{"formula": "loss of H⁺ from the neutral complex [As(C3H3O4)(OH)2] to give [As(C3H2O4)(OH)2]⁻ in water", "case": "ligand, in any protonation state: malonate", "xc": "DLPNO-CCSD(T)/CBS//B3LYP-D4 plus ωB97M-V/SMD solvation with no outer waters and a literature proton hydration energy", "remark": "the same calculation in ωB97M-V/SMD missed its lab check; the method's mean absolute error on like measurements is 4.4 log units", "negative base-10 logarithm of the acid dissociation constant at 25 °C": 8.0}
{"formula": "loss of H⁺ from the neutral complex [Ce(C10H13N2O8)(H2O)2] to give [Ce(C10H12N2O8)(H2O)2]⁻ in water", "case": "ligand, in any protonation state: ethylenediaminetetraacetate", "xc": "ωB97M-V/SMD//B3LYP-D4 with 12 explicit outer waters", "remark": "this method missed its lab check; the method's mean absolute error on like measurements is 1.6 log units", "negative base-10 logarithm of the acid dissociation constant at 25 °C": 2.6, "ΔrG° at 25 °C [kJ/mol]": 15.0}